Formula	Symmetry	System	Method	Remark	Electron affinity [eV]
InSb3Se2Te4	No. 6	freestanding sheet, 1 layer	r2SCAN+D4	doubtful	4.44
rhombohedral Bi	-	(0001) facet, 3.9 Å film	PBEsol	-	4.22